Al(CH3CH(CH2)CH3)2Cp/NiAl(110) (Al/Ni termination)
functional: rev-vdW-DF2
remark: some starts fell apart, so it may be short-lived
shortest Al–Ni bond length between adsorbate and surface: 2.54 Å
shortest bond from adsorbate Al to surface Al: 3.01 Å
shortest C–Ni bond length between adsorbate and surface: 2.31 Å
shortest C–Al bond length between adsorbate and surface: 2.44 Å
longest aluminum-carbon bond length in the adsorbate: 2.33 Å
maximum C-C bond length within the adsorbate: 1.54 Å